With LDA, we obtain for HfCuNi3Zn in R3m a computed bandgap of 0.00 eV.
With HSE, we obtain for Cd2AlPN4 in Pmn21, no. 31 a computed Eg (direct) of 2.416 eV and a directional harmonic mean hole mass ⟨1/mh*⟩⁻¹ of 1.306 m_e.
With r2SCAN+D3(BJ), we obtain for Rb2NaRhI4Br2 in C2/m, no. 12 (remark: without LO-TO splitting) a highest phonon wavenumber at q = 0 (without LO–TO splitting) of 242 cm^-1.
Calculations on Mo2IrZn in P4/mmm, no. 123 (at the lattice parameters of Fe2IrZn) with SevenNet-0 (machine-learned potential) (remark: without LO-TO splitting) yield a highest phonon wavenumber at q = 0 (without LO–TO splitting) of 250 cm^-1.